crystal, symmetry, system, functional, remark, ΔV per Pb atom vs. the undoped host [Å3]
Ru (elemental ruthenium), "P6_3/mmc, #194", "ordered alloy with Pb substituting for 1 of 16 Ru atoms, neutral Ru15Pb supercell, space group P-6m2", DFT (r2SCAN), good to about 1 Å³, 8.7